Calculated properties

tetragonal Al4Nb2Dy (I4/mmm) by DFT (PBEsol) => volume per atom 18 Å3/atom
Heusler Co2FeGe, (110) plane strained biaxially by -3%, remaining dimensions unchanged by DFT (LDA) (remark: doubtful: the average over energy may be far from the value at the Fermi level itself, and can even change the other way) => N(E) within ~0.2 eV of EF 1.417 states/eV per atom
monoclinic CdAg2SiS2Se2 (C2), -0.8% isotropic strain within the (001) plane by DFT (r2SCAN) => calculated bandgap 1.1 eV
trigonal CaRbSbI6 (P312) by DFT (PBEsol) => lowest optical-branch frequency at the BZ center (negative for an imaginary mode) 11.43 cm-1, orientationally averaged electronic relative permittivity εr,∞ 4.151, n∞ (orientational average) 2.037, extraordinary minus ordinary refractive index -0.185
Mn3WO6 (R-3) by HSEsol (remark: not the ground state) => calculated bandgap 2.3 eV
trigonal Cd3Pb3S2Se4 (P-3m1) by DFT (PBEsol) => K0 65 GPa
KBiSn2O6 (R3) by hybrid DFT (HSE06) => calculated bandgap 3.2 eV
orthorhombic MnZn3O4 (Pmmm) by MACE-MPA-0 (machine-learned potential) => isotropic shear modulus μ (Hill approximation) 55.13 GPa, VRH-averaged elastic modulus E 149.0 GPa, maximum zone-centre phonon frequency ω_max of the modelled cell 507.5 cm-1, isotropic Poisson ratio (VRH) 0.351, isotropic aggregate VP 6.245 km s⁻¹, transverse wave speed cT in a polycrystalline solid 2.988 km s⁻¹